Computed values

crystal	symmetry	case	functional	remark	result
cubic Na$_{4}$H$_{3}$F	Pm-3m	-1% uniaxial deformation along [110]	PBEsol	doubtful	hole mass (harmonic mean over directions) 1.402 m_e
ordered W$_{0.5}$Mo$_{0.5}$S$_{2}$	-	two-dimensional crystal	PBEsol	-	mean distance to the nearest neighbour 2.393 Å; height between the outermost atoms 3.124 Å; lattice constant a 3.144 Å; lattice constant b 5.446 Å; mean distance from the S site to its 3 nearest neighbours 2.395 Å
tetragonal CdZrO$_{2}$Br$_{2}$	P4mm	at 2 gigapascals	r²SCAN+rVV10	-	mean electron mass 0.39 m_e
orthorhombic KCdVF$_{7}$	Cmcm	-	PBE+U	-	energy of formation -2.90 eV/atom